## butanal adsorbed on amorphous SiO2 with 4.1 Si-CH3 per nm², associative (non-dissociative) adsorption at 0.69 nm⁻²
r2SCAN+rVV10 results
remark: one small patch, and a learned potential made the glass; at best metastable, as a reacted form is lower in r2SCAN+rVV10
closest-contact distance between adsorbate H and surface O atoms not bonded to each other: 2.38 angstrom